Calculated properties

We ran r2SCAN+SOC on SrAg2Al2 (space group P4/nmm) (remark: doubtful: it includes the strain energy of another functional's geometry) and found that its formation energy is -0.26 eV/atom.

We ran HSE on CoNi2Sn4 (space group R-3m) and found that its formation energy is -0.05 eV/atom.

We ran r²SCAN on Pd4BiP (space group Cm) and found that its formation energy is -0.33 eV/atom.

We ran HSE on BaSr4Ca (space group Amm2) and found that its formation energy is 0.02 eV/atom.

When Li4ZnN2 (space group R-3m) is calculated with r²SCAN, the formation energy is -0.53 eV/atom.

We ran r²SCAN on Zr4AlC2Sb (space group P-6m2) and found that its formation energy is -0.85 eV/atom.

We ran AM05 on Mg6LaCu2 (space group P4/mmm) (remark: doubtful: it includes the strain energy of another functional's geometry) and found that its formation energy is -0.03 eV/atom.

When Os4Ga (space group I4/m) is calculated with HSE (remark: doubtful: it includes the strain energy of another functional's geometry), the formation energy is 0.24 eV/atom.